Simulation summary

[PET-OMat-S (machine-learned potential)] CaMgIn (space group P4/nmm), at 4 GPa: volume per atom = 26 Å^3/atom
[PET-OMat-S (machine-learned potential)] rhombohedral BaHgS2 (space group R-3m) (remark: without LO-TO splitting): maximum zone-center phonon frequency (no LO-TO splitting) = 353 cm-1
[PET-MAD-S 1.6 (machine-learned potential)] monoclinic Cs4AuCuAs2 (space group C2/m), +0.75% uniaxial strain along [100]: volume per atom = 36 Å^3/atom
[r²SCAN] InSbS2 (space group P4/mmm): volume per atom = 23 Å^3/atom
[GGA-PBEsol] CsTlGeCl5Br (space group Imm2): volume per atom = 28 Å^3/atom
[GGA-PBEsol] cubic Au7Cu (space group Fm-3m): electron-phonon resistivity at 300 K = 4 micro-ohm cm
[QSGW] hexagonal ScSeF (space group P63/mmc): calculated Eg = 2.6 eV
[SCAN0] InGa2N3 (space group P3m1): calculated Eg = 2.6 eV